DFT results

According to RPBE//r2SCAN+rVV10, the etch step (*Ge)(*GeF)(*Si)SiF + F(g) → (*Ge)(*GeF)SiF2 + *Si• (F• breaking the Si-Si back bond) on Si<sub>0.5</sub>Ge<sub>0.5</sub>(100)-(2×1) with its dimer atoms each bearing one F (1.22 nm² cell, Si site starting with bonds of 1.59 Å to F, 2.36 Å to another Si, and 2.39 and 2.47 Å to Ge) (remark: r2SCAN+rVV10 missed its lab check on barriers; a barrierless path may exist; its electronic state is in doubt; one random arrangement of the alloy; semilocal DFT tends to lower or remove radicals' barriers; the etchant has already bound at the start; the saddle may be that of another motion) has an activation barrier from the start of the path of 0.29 eV and a relative energy of the transition state, with the separated reactants as zero of -2.67 eV.
According to r2SCAN+rVV10//rev-vdW-DF2, Ru(C6H6)(chd) adsorbed on Ru(0001) precovered with 7.5 CO per nm² (1.59 nm² cell, chd: 1,3-cyclohexadiene) (remark: the same calculation in rev-vdW-DF2 missed its lab check on clean surfaces) has a ΔE<sub>ads</sub> (negative for stable adsorption) of -2.32 eV and a coverage-induced change in adsorption energy from the clean surface (positive if weaker) of -0.17 eV.
According to LAK on r2SCAN geometries, an O atom (bonded to 1 In and 3 Ga; 2.97 Å from the defect) at an O vacancy holding one H (charge +1; as H on metal; the missing O was bonded to 1 In, 1 Ga and 2 Zn; nearest metals Zn at 1.9 Å, Zn at 2.0 Å, Ga at 2.1 Å, In at 2.4 Å and In at 3.3 Å) in a-In–Ga–Zn–O with cation ratio In:Ga:Zn = 2:3:1 (remark: such values missed their lab check; a learned potential made the glass) has a ¹⁷O quadrupole coupling constant (C_Q) of 2.93 MHz.
At the r2SCAN+rVV10 level, Ba,Ta-codoped polar orthorhombic ZrO<sub>2</sub> (Pca2₁) with 3.12% Ba and 6.25% Ta on the cation sites (unstressed, one Zr<sub>29</sub>Ta<sub>2</sub>BaO<sub>64</sub> SQS, uniform polarization inversion, SA-type oxygen displacement across the cation planes, Pbcm structure on the path) shows a volume per cation site (TS) of 33.56 Å³ and a theoretical electronic band gap (at the transition state) of 3.91 eV.
At the r2SCAN+rVV10 level, one F atom on free-standing monolayer 1H-WS2 with one S vacancy in the upper face (where it lands from above) shows a height h relative to the sheet's mid-plane (positive above) of 1.34 Å, a Bader effective charge of F of -0.72 e, a site-projected magnetic moment of F inside its PAW sphere of 0.05 μ_B, a nearest-neighbor distance from guest F to sheet W of 2.15 Å, a max. atomic displacement (sheet) of 0.19 Å and a net spin moment of 1 μ_B.
At the HSE06 hybrid DFT level, F incorporated on the N sublattice next to Be incorporated on the Ga sublattice (FN–BeGa) in GaN (N↑ − N↓ equivalent to 1 μB at q = 0 and 0 μB at q = -1) (remark: one charge is never the lowest (negative U)) shows a generalized coordinate change ΔQ, charge states 0/-1 of 3.58 amu^½ Å and a maximum ionic displacement between the 0 and -1 charge states of 0.31 Å.
At the HSE06 hybrid DFT level, Co incorporated on the Zr sublattice (CoZr) in HfZrO<sub>4</sub> (P-1) (atomically ordered alloy) (remark: this method missed its lab check on levels) shows a zero-phonon line for electron capture in charge state -1 of 3.34 eV, a Franck-Condon shift d<sub>FC</sub> for capture of an electron by a center of charge -1 of 0.99 eV, a mean phonon energy E<sub>ph</sub> for capture of an electron by the -1 charge state of 73 meV, a Huang–Rhys factor S (lower bound, electron capture, q = -1) of 13.5, a classical CC-diagram barrier to nonradiative electron trapping by a defect of charge -1 of 1.39 eV and a photoluminescence peak energy for radiative recombination of a conduction-band electron with the defect in charge state -1 of 2.34 eV.
According to HSE06 hybrid DFT, Al on Zr's site next to C on O's site in monoclinic ZrO2 (P21/c) (charge 0, spin 1/2, on the O site with 3 Zr at a mean 2.09 Å, about C1 symmetry, nucleus: O with 4 Zr at 2.12 to 2.37 Å, 2.84 Å from the atom with the most spin) (remark: this charge is never the stable one) has an isotropic ¹⁷O HFCC of -9.48 MHz, a ¹⁷O anisotropic hfi parameter (A∥ − a)/2 of -2.53 MHz, a C<sub>Q</sub>(¹⁷O) of -1.06 MHz, an EFG asymmetry (V<sub>xx</sub> − V<sub>yy</sub>)/V<sub>zz</sub> of 0.33, a Voronoi atomic spin population ρ of 0.019 electrons and a spin-up minus spin-down s occupation in the atom's PAW sphere of 0.001 electrons.